Calculated properties

compound & symmetry & case & method & result \\
\hline
Ag2Cd & Immm & - & GGA-PBE & electronic DOS in a window of about ±0.2 eV centered on the Fermi energy 0.299 states/eV per atom; average Fermi velocity 13.06 10⁵ m/s \\
BaSi(100) surface & Cmcm & 9.9 Å thick & revPBE+D3(BJ) & electronic DOS in a window of about ±0.2 eV centered on the Fermi energy 0.724 states/eV per atom \\
osbornite (TiN) & - & (001) surface, 8.5 Å thick & GGA-PBE & electronic DOS in a window of about ±0.2 eV centered on the Fermi energy 0.532 states/eV per atom \\
WMoVS6 & Cm & freestanding sheet, 2L & r²SCAN+rVV10 & electronic DOS in a window of about ±0.2 eV centered on the Fermi energy 0.372 states/eV per atom \\